compound	space group	method	remark	result
PdSeF6	R-3	r²SCAN	-	magnetic moment 0.0 μB/atom
Ti₂InN	P6₃/mmc, no. 194	r²SCAN	metallic, and in good metals electrons carry most of the heat	electron thermal conductivity ke at 300 K (WF law) 22 W/m-K; bulk-to-shear modulus ratio 1.58; longitudinal speed of sound 6.51 km s⁻¹; speed of sound (transverse waves) 3.82 km s⁻¹; Debye sound velocity vD 4.23 km s⁻¹; T_Debye 519 K; κph,min 1.3 W/m-K
K₂CaMgBr₆	P2₁/c, no. 14	r2SCAN+rVV10	-	energy above the convex hull 17 meV/atom; crystal binding energy relative to isolated atoms 3.48 eV per atom; D_calc 3.41 g/cm^3
C10H17NO6	P21	r2SCAN+rVV10	-	electron occupation of the 2p subshell per nitrogen atom 3.8; normalized first moment of the occupied N 2p projected density of states about the VBM -5.07 eV
NaAmW₂O₈	I-4, no. 82	r²SCAN	-	bulk-to-shear modulus ratio 2.31; longitudinal speed of sound 3.93 km s⁻¹; speed of sound (transverse waves) 2.06 km s⁻¹; Debye sound velocity vD 2.30 km s⁻¹; T_Debye 290 K; κph,min 0.80 W/m-K
Ba3LaTa3O12	R3m	r²SCAN	-	D_calc 8.08 g/cm^3
ordered FrBr₀.₈Cl₀.₂	Immm, no. 71	r2SCAN+SOC	-	SOC-induced valence-band spin splitting 0.00 meV; linear-in-k valence-band spin-splitting parameter 0.00 eV Å; conduction-band spin splitting Δc 0.00 meV; spin-splitting strength α in the conduction band 0.00 eV Å
TlTi₂Br₆	C2/m, no. 12	r2SCAN+U+rVV10	-	conduction-band effective mass 3° off the bc-plane normal 2.5 m_e; electron m* (∥ b) 2.8 m_e; electron mass 3° off the c-axis 24 m_e
Ba₃Y₂MoO₉	P-3m1, no. 164	r²SCAN	-	C11 222 GPa; C12 80.6 GPa; C13 87.0 GPa; C33 217 GPa; C44 81.8 GPa; C14 -22.1 GPa
Y₂Pt₅Ga₄	Fmmm, no. 69	r²SCAN	-	ε2^inter(3 eV) 9.8; ε2^inter(5 eV) 8.1
ZrFe₆Ge₆	P6/mmm, no. 191	r²SCAN	metallic, and in good metals electrons carry most of the heat	carrier thermal conductivity LσT at 300 K calculated with PBEsol 5.6 W/m-K; bulk-to-shear modulus ratio 1.61; longitudinal speed of sound 5.77 km s⁻¹; speed of sound (transverse waves) 3.36 km s⁻¹; Debye sound velocity vD 3.73 km s⁻¹; T_Debye 462 K; κph,min 1.2 W/m-K
LaPuN₃	P-1, no. 2	HSE06	-	theoretical bandgap energy 1.6 eV
RuAl₄	Cm, no. 8	r²SCAN	-	ε2^inter(0.5 eV) 54; ε2^inter(0.75 eV) 39; ε2^inter(1 eV) 30; ε2^inter(1.25 eV) 27; ε2^inter(1.5 eV) 21; ε2^inter(2 eV) 20
KNaAl₂H₈	R-3m, no. 166	r2SCAN+SOC	-	SOC-induced valence-band spin splitting 0.00 meV; linear-in-k valence-band spin-splitting parameter 0.00 eV Å; conduction-band spin splitting Δc 0.00 meV; spin-splitting strength α in the conduction band 0.00 eV Å
Cu4AuZn	P21/m	r²SCAN	-	volume per atom 13 Å³ per atom
C32H40Cl4N2Pd	P-1	r2SCAN+rVV10	-	electron occupation of the 2p subshell per nitrogen atom 2.5; normalized first moment of the occupied N 2p projected density of states about the VBM -6.74 eV; electron occupation of the 1s subshell per hydrogen atom 0.7; normalized first moment of the occupied H 1s projected density of states about the VBM -5.84 eV; electron occupation of the 4d subshell per palladium atom 8.8; normalized first moment of the occupied Pd 4d projected density of states about the VBM -1.40 eV